First-principles data

According to r2SCAN+U, monoclinic Cs₃Pu(PO₄)₂ in #12 has a site moments (Pu) of 4.44 μB.
According to r²SCAN, rhombohedral Ti₄Co₃Pd in #166 has a site moments (Pd) of -0.09 μB.